We ran PBEsol on Cd4SSe2Te (space group Cm) and found that its CBM effective mass is 0.05 m₀.
We ran BLYP on ordered Sc0.5In0.5N (space group R-3m, no. 166) and found that its CBM effective mass is 0.74 m₀.
We ran PBEsol on AuSbTe2O8 (space group P2, no. 3) (remark: doubtful) and found that its CBM effective mass is 0.36 m₀.
We ran PBEsol on CuBiO2 (copper bismuth oxide) (space group Immm, no. 71) ((010) in-plane biaxial strain of -0.75%) and found that its CBM effective mass is 0.36 m₀.